Calculations on an O atom (neighbours In at 1.99 Å (which has 4 O), In at 2.05 Å (5 O), In at 2.13 Å (6 O); 2.01 Å from the defect) at an O vacancy (charge +2; the missing O was bonded to 3 In; nearest metals In at 2.2 Å, In at 2.3 Å, In at 2.3 Å, In at 3.6 Å and In at 3.6 Å) in amorphous In-Ga-O with In:Ga = 3:1 with r2SCAN meta-GGA (remark: such values missed their lab check; a learned potential made the glass) yield a quadrupole coupling C_Q of ¹⁷O of 5.63 MHz and a field-gradient asymmetry η of 0.35.

Calculations on the gas-phase reaction Zn(C2H5)(acac) → Zn(C2H5)(CH3) + CH3C(O)CHCO (acac: acetylacetonate) with rev-vdW-DF2//PBE0-D3(BJ) (remark: not checked against measurements) yield a reaction enthalpy at 298 K of 204.6 kJ/mol.

Calculations on a C atom (bonded to 3 H and S) of intact adsorbed MeSO3H on pristine ruthenium (0001) substrate (adsorption density 0.99 nm⁻²) with RPBE ΔSCF on r²SCAN+rVV10 geometries (remark: its lab check passed, but had no case like this; at best metastable, as a reacted form is lower; the hole is probably overscreened in this small cell; a charge-transfer final state, so the main line may lie higher) yield a core-level C 1s binding energy (from the Fermi level, calibrated to one measured line) of 286.85 eV.

Calculations on O at the Cu(111)/β-Si3N4(0001) coincidence interface (solute coverage 1 atom per 0.50 nm², 9:1 coincidence cell, 0° rotation, Si3N4 strained -0.3% and -0.3%) with RPBE (remark: the same calculation in r2SCAN missed its lab check; an idealized interface, with no sites tried inside the Si3N4; the conductor would break within itself first; the fracture surfaces are metastable) yield a Rice-Wang change in the work of separation per solute atom (negative if embrittling) (solute on the Cu fracture surface) of 0.44 eV.

Calculations on V_O near the a-HfO2/a-In3GaZn2O8 interface (2.8 Å into the amorphous In3GaZn2O8 from interface 2, total charge 0, reaction: the O vacancy + H2 → 2 H on its cations) with HISS (remark: one path at one site in one model; not checked against measurements) yield a forward barrier of 0.70 eV, a reverse barrier of 1.20 eV and a reaction energy (final less initial state) of -0.50 eV.

With r²SCAN with semicore states, we obtain for an O atom (bonded to 3 In and 1 Zn at 1.92 to 2.20 Å) in amorphous In-Ga-Zn oxide (In:Ga:Zn = 10:1:1) (defect-free, quenched sample 4) (remark: such values missed their lab check; a learned potential made the glass) a quadrupole coupling C_Q of ¹⁷O of -2.20 MHz.

With r2SCAN meta-GGA, we obtain for a Ga atom (bonded to 5 O; 3.66 Å from the defect) at an O vacancy (charge 0; the missing O was bonded to 1 In, 1 Ga and 2 Zn; nearest metals In at 1.5 Å, Ga at 1.8 Å, Zn at 1.8 Å, Zn at 2.8 Å and Ga at 3.7 Å) in amorphous In-Ga-Zn oxide (In:Ga:Zn = 2:1:1) (remark: such values missed their lab check; a learned potential made the glass) a quadrupole coupling C_Q of ⁷¹Ga of 6.1 MHz and a field-gradient asymmetry η of 0.74.

Calculations on a short-circuited thin-film capacitor of (001)-oriented P4mm BaTiO3 contacted by the SrO planes of two SrRuO3(001) electrodes (17 cation planes thick, ending in TiO2, cubic perovskite SrRuO3 strained to fit the film, abrupt single-domain model, with Zr in place of all the outermost cations at its top interface, polarized toward the top interface) with PBEsol on r²SCAN+rVV10 geometries (remark: not checked against measurements) yield an out-of-plane electric field in the film (negative if it opposes the polarization) of -1.7 MV/cm.

With binary-encounter-Bethe (BEB) theory on Hartree-Fock orbitals with an ωB97M-V threshold, we obtain for gaseous AlH2(NEtMe) (name: (ethylmethylamido)dihydridoaluminium) (remark: not checked against measurements) a total electron-impact ionization cross section at 10 eV of 0.274 Å², a total electron-impact ionization cross section at 12 eV of 0.690 Å², a total electron-impact ionization cross section at 15 eV of 2.04 Å², a total electron-impact ionization cross section at 20 eV of 5.27 Å², a total electron-impact ionization cross section at 30 eV of 9.88 Å² and a total electron-impact ionization cross section at 50 eV of 13.5 Å².

With r²SCAN+rVV10, we obtain for a rearranged form of bare C54-TiSi2(001), after adsorbing 7.7 H per nm² (1.57 nm² cell) (remark: a rebuilt layer, which a real surface needn't reach) a mean Bader charge before the modification (surface Ti bonded to 1 H of the added atoms) of 1.27 e, a mean Bader charge after the modification (surface Ti bonded to 1 H of the added atoms) of 1.29 e, a mean length of the intact back bonds to Si before the modification (surface Ti bonded to 1 H of the added atoms) of 2.618 Å and a mean length of the intact back bonds to Si after the modification (surface Ti bonded to 1 H of the added atoms) of 2.698 Å.

With vdW-DF2, we obtain for dicobalt hexacarbonyl tert-butylacetylene adsorbed on TiN(111), with a full layer of O in the places of the next N (undissociated, 0.68 molecules/nm²) (remark: not checked against measurements; an idealized termination) an adsorption energy (negative if bound) of -0.77 eV.

Calculations on the gas-phase dissociative ionization e⁻ + Mo(cod)(CO)3 → Mo(cod)(CO)2⁺ + CO + 2 e⁻ (cod: 1,5-cyclooctadiene) with ωB97M-V//ωB97X-D3(BJ) (remark: not checked against measurements; far from the other functionals) yield a thermochemical threshold energy at 0 K of 8.01 eV.